Q: What does RPBE give for hexagonal rhenium (Re) (space group P6_3/mmc, #194) (shear plane (0001), shear direction [2-1-10], remaining stresses zero) (remark: not checked against measurements; in r2SCAN the structure is unstable, or nearly so, even before it's strained; earlier instabilities weren't tested)?
A: The engineering shear strain γ_m corresponding to the stress maximum is 14 %.

Task: estimate the r²SCAN result for TaSi2 (space group P6222) (C40 structure, in shear on (0001) along [-12-10], other stresses relaxed) (remark: not checked against measurements).
Answer: engineering shear strain γ_m corresponding to the stress maximum 20.5 %

Q: What does GGA-PBEsol give for cubic ruthenium monosilicide (RuSi) (space group Pm-3m, #221) (shear plane (001), shear direction [100], remaining stresses zero) (remark: not checked against measurements; in r2SCAN an instability sets in before the peak)?
A: The engineering shear strain γ_m corresponding to the stress maximum is 31.5 %.

Q: What does RPBE give for cubic silver (Ag) (space group Fm-3m, #225) (shear plane (111), shear direction [-1-12], remaining stresses zero) (remark: not checked against measurements; in r2SCAN an instability sets in before the peak)?
A: The engineering shear strain γ_m corresponding to the stress maximum is 24.5 %.

Task: estimate the GGA-PBEsol result for cubic nickel monoaluminide (NiAl) (space group Pm-3m, #221) (shear plane (001), shear direction [100], remaining stresses zero) (remark: not checked against measurements; in r2SCAN an instability sets in before the peak).
Answer: engineering shear strain γ_m corresponding to the stress maximum 22.6 %